When the point defect Au_C in 3C-SiC (in the q = +3 charge state) is calculated with hybrid DFT (HSE06) (remark: from a small supercell, whose images affect the defect strongly), the Au–Si interatomic distance (4 closest Si neighbours) is 2.30 Å and the Au–Si bond-stretching force constant (4 nearest Si neighbours) is 11.7 eV/Å².